GeSi3C3Sn (C2), neutral antisite Sn on the Si sublattice (SnSi) (next to 2 C), 32-atom cell; HSE06 hybrid DFT; largest displacement of a host atom 0.224 Å